Computed values

* HfSiC2(11-20) (space group P3m1, no. 156), 5.0 Å film: HSE03 computed bandgap energy 0.0 eV